Computed values

Within r2SCAN, PtSiS (Pca21, no. 29) is found to have an elastic constant (C44) of 71.2 GPa, an elastic constant (C55) of 73.5 GPa and an elastic constant (C66) of 74.9 GPa.
ordered BiSbTe1.5Se1.5 (R3m, no. 160) was studied in r2SCAN+rVV10 and r2SCAN, where its elastic constant (C11) equals 81.7 GPa, its elastic constant (C12) equals 21.6 GPa, its elastic constant (C13) equals 18.7 GPa, its elastic constant (C33) equals 34.0 GPa, its elastic constant (C44) equals 17.1 GPa and its elastic constant (C14) equals 8.9 GPa.
MgZn2O3 (Cc, no. 9) was studied in r2SCAN, where its elastic constant (C11) equals 220 GPa, its elastic constant (C12) equals 110 GPa, its elastic constant (C13) equals 93.1 GPa, its elastic constant (C22) equals 220 GPa, its elastic constant (C23) equals 93.0 GPa and its elastic constant (C33) equals 239 GPa.
Within r2SCAN, Mg2(AsO4)F (Cc) is found to have an elastic constant (C11) of 161 GPa, an elastic constant (C12) of 64.6 GPa, an elastic constant (C13) of 84.6 GPa, an elastic constant (C22) of 210 GPa, an elastic constant (C23) of 63.4 GPa and an elastic constant (C33) of 199 GPa.
Zn3MnSe4 (I-42m, no. 121) was studied in r2SCAN and PBEsol+U, where its elastic constant (C11) equals 82.5 GPa, its elastic constant (C12) equals 51.5 GPa, its elastic constant (C13) equals 51.6 GPa, its elastic constant (C33) equals 82.7 GPa, its elastic constant (C44) equals 34.2 GPa and its elastic constant (C66) equals 34.2 GPa.
Ca3P4 (Fdd2) was studied in r2SCAN, where its elastic constant (C11) equals 101 GPa, its elastic constant (C12) equals 30.5 GPa, its elastic constant (C13) equals 25.0 GPa, its elastic constant (C22) equals 100 GPa, its elastic constant (C23) equals 34.2 GPa and its elastic constant (C33) equals 99.9 GPa.
Sr2GeSe4 (P21, no. 4) was studied in r2SCAN+rVV10 and r2SCAN, where its elastic constant (C44) equals 18.9 GPa, its elastic constant (C55) equals 23.0 GPa, its elastic constant (C66) equals 16.2 GPa, its elastic constant (C15) equals -9.2 GPa, its elastic constant (C25) equals 1.7 GPa and its elastic constant (C35) equals 4.6 GPa.
AgNi2RuO6 (R3, no. 146) was studied in r2SCAN+U and HSE06, where its elastic constant (C11) equals 269 GPa, its elastic constant (C12) equals 139 GPa, its elastic constant (C13) equals 124 GPa, its elastic constant (C33) equals 233 GPa, its elastic constant (C44) equals 75.0 GPa and its elastic constant (C14) equals 0.1 GPa.
TeO2 (Ima2) was studied in r2SCAN, where its elastic constant (C11) equals 177 GPa, its elastic constant (C12) equals 2.8 GPa, its elastic constant (C13) equals 15.6 GPa, its elastic constant (C22) equals 84.8 GPa, its elastic constant (C23) equals 6.5 GPa and its elastic constant (C33) equals 42.3 GPa.
AlPO4 (P21, no. 4) was studied in r2SCAN, where its elastic constant (C44) equals 18.3 GPa, its elastic constant (C55) equals 24.6 GPa, its elastic constant (C66) equals 24.4 GPa, its elastic constant (C15) equals 9.2 GPa, its elastic constant (C25) equals 18.2 GPa and its elastic constant (C35) equals -5.1 GPa.
Bi3AlS6 (Cmc21, no. 36) was studied in r2SCAN+rVV10 and r2SCAN, where its elastic constant (C44) equals 18.6 GPa, its elastic constant (C55) equals 18.2 GPa and its elastic constant (C66) equals 14.9 GPa.
Ag2SiSe3 (Cc) was studied in r2SCAN+rVV10 and r2SCAN, where its elastic constant (C11) equals 45.2 GPa, its elastic constant (C12) equals 24.1 GPa, its elastic constant (C13) equals 21.4 GPa, its elastic constant (C22) equals 94.9 GPa, its elastic constant (C23) equals 46.4 GPa and its elastic constant (C33) equals 84.9 GPa.